[r2SCAN+rVV10] Rb2PbRhCl8 in P-1: Rb 4p orbital occupancy per atom = 6.0, band center ε_4p − E_VBM of occupied Rb states = -9.29 eV, Pb 6s orbital occupancy per atom = 1.8, band center ε_6s − E_VBM of occupied Pb states = -6.87 eV, Pb 6p orbital occupancy per atom = 1.4, Rh 4d orbital occupancy per atom = 7.5
[DFT (r2SCAN)] PbVOF5 in Pbcm, no. 57: Pb 6s orbital occupancy per atom = 1.9, band center ε_6s − E_VBM of occupied Pb states = -4.34 eV, Pb 6p orbital occupancy per atom = 0.6, band center ε_6p − E_VBM of occupied Pb states = -3.64 eV, V 3d orbital occupancy per atom = 2.7, band center ε_3d − E_VBM of occupied V states = -3.88 eV
[r2SCAN+U] CsPbMoF6 in Imma, no. 74: Cs 5p orbital occupancy per atom = 6.0, band center ε_5p − E_VBM of occupied Cs states = -6.99 eV, Pb 6s orbital occupancy per atom = 1.9, band center ε_6s − E_VBM of occupied Pb states = -5.90 eV, Pb 6p orbital occupancy per atom = 0.7, band center ε_6p − E_VBM of occupied Pb states = -4.62 eV
[DFT (r2SCAN)] Sr2YRh4Sb3 in P-4m2, no. 115: Y 4d orbital occupancy per atom = 2.2, mean energy of the filled yttrium 4d states measured from the Fermi level = -2.63 eV, Rh 4d orbital occupancy per atom = 8.6, mean energy of the filled rhodium 4d states measured from the Fermi level = -2.45 eV, Sb 5s orbital occupancy per atom = 1.6, mean energy of the filled antimony 5s states measured from the Fermi level = -10.18 eV
[r2SCAN+rVV10] Cs2KCd2Br7 in I4/mmm: Br 4p orbital occupancy per atom = 5.7, band center ε_4p − E_VBM of occupied Br states = -1.24 eV
[r2SCAN+rVV10] InSb2Se4Cl in C2/m, no. 12: Se 4p orbital occupancy per atom = 4.4, band center ε_4p − E_VBM of occupied Se states = -2.38 eV, Cl 3p orbital occupancy per atom = 5.5, band center ε_3p − E_VBM of occupied Cl states = -2.98 eV
[DFT (r2SCAN)] Ca2AgZn5 in Cmcm, no. 63: Ag 4d orbital occupancy per atom = 9.9, mean energy of the filled silver 4d states measured from the Fermi level = -5.08 eV, Zn 3d orbital occupancy per atom = 10, mean energy of the filled zinc 3d states measured from the Fermi level = -7.46 eV
[DFT (r2SCAN)] HfCo4Sn6 in I-42m: Sn 5p orbital occupancy per atom = 2.7, mean energy of the filled tin 5p states measured from the Fermi level = -3.94 eV
[DFT (r2SCAN)] Y3CoAl3Ge2 in P-62m, no. 189: Ge 4s orbital occupancy per atom = 1.3, mean energy of the filled germanium 4s states measured from the Fermi level = -9.15 eV, Ge 4p orbital occupancy per atom = 3.1, mean energy of the filled germanium 4p states measured from the Fermi level = -2.97 eV
[DFT (r2SCAN)] Hf5Zr2N2 in C2/m, no. 12: Hf 5d orbital occupancy per atom = 2.8, mean energy of the filled hafnium 5d states measured from the Fermi level = -1.94 eV, Zr 4d orbital occupancy per atom = 3.0, mean energy of the filled zirconium 4d states measured from the Fermi level = -1.38 eV, N 2p orbital occupancy per atom = 4.1, mean energy of the filled nitrogen 2p states measured from the Fermi level = -5.17 eV
[r2SCAN+rVV10] LaCuSe2 in P3m1, no. 156: La 5d orbital occupancy per atom = 1.9, La 4f orbital occupancy per atom = 0.2, band center ε_4f − E_VBM of occupied La states = -1.47 eV, Cu 3d orbital occupancy per atom = 9.8, band center ε_3d − E_VBM of occupied Cu states = -1.81 eV, Se 4p orbital occupancy per atom = 4.7
[DFT (r2SCAN)] Li2PdTeO6 in R3, no. 146: Pd 4d orbital occupancy per atom = 7.9, band center ε_4d − E_VBM of occupied Pd states = -3.43 eV, Te 5s orbital occupancy per atom = 0.7, band center ε_5s − E_VBM of occupied Te states = -9.36 eV, Te 5p orbital occupancy per atom = 1.2, band center ε_5p − E_VBM of occupied Te states = -5.37 eV
[DFT (r2SCAN)] Sc4Co3Au in P4/mmm, no. 123: Sc 3d orbital occupancy per atom = 2.0, mean energy of the filled scandium 3d states measured from the Fermi level = -1.74 eV, Co 3d orbital occupancy per atom = 7.9, mean energy of the filled cobalt 3d states measured from the Fermi level = -1.75 eV, Au 5d orbital occupancy per atom = 9.6, mean energy of the filled gold 5d states measured from the Fermi level = -5.22 eV
[r2SCAN+U] Li4CrAsO6 in C2, no. 5: Cr 3d orbital occupancy per atom = 4.1, band center ε_3d − E_VBM of occupied Cr states = -1.95 eV, As 4s orbital occupancy per atom = 0.7, band center ε_4s − E_VBM of occupied As states = -9.67 eV, As 4p orbital occupancy per atom = 1.2, band center ε_4p − E_VBM of occupied As states = -6.08 eV
[DFT (r2SCAN)] Ce2InGe2 in P4/mbm: In 5p orbital occupancy per atom = 1.8, mean energy of the filled indium 5p states measured from the Fermi level = -2.56 eV, Ge 4s orbital occupancy per atom = 1.3, mean energy of the filled germanium 4s states measured from the Fermi level = -8.51 eV, Ge 4p orbital occupancy per atom = 2.7, mean energy of the filled germanium 4p states measured from the Fermi level = -2.54 eV
[DFT (r2SCAN)] Sr3GaSn3 in C2/m, no. 12: Sn 5p orbital occupancy per atom = 3.4, mean energy of the filled tin 5p states measured from the Fermi level = -2.18 eV
[DFT (r2SCAN)] Ba14Ir3Au6 in P3m1: Ba 5p orbital occupancy per atom = 6.0, mean energy of the filled barium 5p states measured from the Fermi level = -14.22 eV, Ir 5d orbital occupancy per atom = 8.8, mean energy of the filled iridium 5d states measured from the Fermi level = -2.03 eV, Au 5d orbital occupancy per atom = 9.9, mean energy of the filled gold 5d states measured from the Fermi level = -4.66 eV
[r2SCAN+rVV10] 2H-VS2: V 3d orbital occupancy per atom = 3.8, band center ε_3d − E_VBM of occupied V states = -2.77 eV, S 3p orbital occupancy per atom = 4.4, band center ε_3p − E_VBM of occupied S states = -3.39 eV
[DFT (r2SCAN)] BaMg2Si2 in I4/mmm: Ba 5p orbital occupancy per atom = 6.0, mean energy of the filled barium 5p states measured from the Fermi level = -13.93 eV, Si 3p orbital occupancy per atom = 4.0, mean energy of the filled silicon 3p states measured from the Fermi level = -2.49 eV
[DFT (r2SCAN)] LaCoSb2 in P4/nmm: La 5d orbital occupancy per atom = 2.3, mean energy of the filled lanthanum 5d states measured from the Fermi level = -2.57 eV, La 4f orbital occupancy per atom = 0.2, mean energy of the filled lanthanum 4f states measured from the Fermi level = -1.50 eV, Co 3d orbital occupancy per atom = 7.9, mean energy of the filled cobalt 3d states measured from the Fermi level = -1.97 eV
[DFT (r2SCAN)] La3Ir3Si in C2/m, no. 12: La 5d orbital occupancy per atom = 2.1, mean energy of the filled lanthanum 5d states measured from the Fermi level = -2.44 eV, La 4f orbital occupancy per atom = 0.2, mean energy of the filled lanthanum 4f states measured from the Fermi level = -1.91 eV, Ir 5d orbital occupancy per atom = 8.1, mean energy of the filled iridium 5d states measured from the Fermi level = -2.50 eV
[r2SCAN+U] Cu6NbO8 in F222: Cu 3d orbital occupancy per atom = 9.3, mean energy of the filled copper 3d states measured from the Fermi level = -4.61 eV, Nb 4d orbital occupancy per atom = 2.4, mean energy of the filled niobium 4d states measured from the Fermi level = -6.15 eV, O 2p orbital occupancy per atom = 5.1, mean energy of the filled oxygen 2p states measured from the Fermi level = -5.17 eV
[DFT (r2SCAN)] Ti11CuP8 in Pbam, no. 55: Ti 3d orbital occupancy per atom = 3.0, mean energy of the filled titanium 3d states measured from the Fermi level = -2.24 eV, Cu 3d orbital occupancy per atom = 9.6, mean energy of the filled copper 3d states measured from the Fermi level = -3.80 eV, P 3p orbital occupancy per atom = 3.9, mean energy of the filled phosphorus 3p states measured from the Fermi level = -4.15 eV
[r2SCAN+rVV10] PbUS3 in Pnma, no. 62: S 3p orbital occupancy per atom = 4.5, mean energy of the filled sulfur 3p states measured from the Fermi level = -3.27 eV
[DFT (r2SCAN)] Sr2InOsO6 in P21/c: O 2p orbital occupancy per atom = 5.1, band center ε_2p − E_VBM of occupied O states = -3.48 eV
[DFT (r2SCAN)] Sr2Ir2AlSi in P4mm, no. 99: Ir 5d orbital occupancy per atom = 8.3, mean energy of the filled iridium 5d states measured from the Fermi level = -3.25 eV, Al 3p orbital occupancy per atom = 2.5, mean energy of the filled aluminum 3p states measured from the Fermi level = -2.66 eV, Si 3p orbital occupancy per atom = 3.1, mean energy of the filled silicon 3p states measured from the Fermi level = -3.60 eV
[r2SCAN+rVV10] NiCoTe2 in Ibam, no. 72: Te 5p orbital occupancy per atom = 4.3, mean energy of the filled tellurium 5p states measured from the Fermi level = -3.64 eV
[DFT (r2SCAN)] V3Mn8Ga in P3m1: Ga 4p orbital occupancy per atom = 2.8, mean energy of the filled gallium 4p states measured from the Fermi level = -3.58 eV
[DFT (r2SCAN)] Y4Ag3In2 in C2/m, no. 12: Y 4d orbital occupancy per atom = 2.1, mean energy of the filled yttrium 4d states measured from the Fermi level = -2.01 eV, Ag 4d orbital occupancy per atom = 9.7, mean energy of the filled silver 4d states measured from the Fermi level = -5.33 eV, In 5s orbital occupancy per atom = 1.2, mean energy of the filled indium 5s states measured from the Fermi level = -5.87 eV
[r2SCAN+rVV10] AlReCl8 in Cmcm, no. 63: Al 3p orbital occupancy per atom = 1.5, Re 5d orbital occupancy per atom = 4.9, band center ε_5d − E_VBM of occupied Re states = -4.17 eV, Cl 3p orbital occupancy per atom = 5.3, band center ε_3p − E_VBM of occupied Cl states = -3.11 eV
[DFT (r2SCAN)] ordered Mg0.25Cd0.75O in P-43m, no. 215: Cd 4d orbital occupancy per atom = 9.9, band center ε_4d − E_VBM of occupied Cd states = -6.31 eV, O 2p orbital occupancy per atom = 5.4, band center ε_2p − E_VBM of occupied O states = -1.69 eV
[DFT (r2SCAN)] ThWB4 in Cmmm, no. 65: Th 6d orbital occupancy per atom = 2.5, mean energy of the filled thorium 6d states measured from the Fermi level = -4.24 eV, Th 5f orbital occupancy per atom = 0.7, mean energy of the filled thorium 5f states measured from the Fermi level = -2.50 eV, W 5d orbital occupancy per atom = 4.7, mean energy of the filled tungsten 5d states measured from the Fermi level = -3.50 eV